Calculated properties

[PET-OMat-S (machine-learned potential)] Ti₃MoCuNi in I4/mmm (remark: doubtful: the cell and its end members may not have kept one structure): formation energy referenced to the P4/mmm phases of Ti₃MoCu₂ and Ti₃MoNi₂ = -0.552 meV atom⁻¹